Computed values

| crystal | symmetry | functional | unscreened Drude ħω_p [eV] | lowest principal unscreened plasma frequency [eV] | lowest plasmon energy [eV] | solar absorptance αs (opaque) [%] | T_lum (film thickness 10 nm) [%] | width of the energy range where the principal components of Re ε differ in sign [eV] |
|---|---|---|---|---|---|---|---|---|
| Zr2Rh4Zn3 | C2/m, #12 | r²SCAN | 3.89 | 3.70 | 13.78 | 44 | 23 | 0.00 |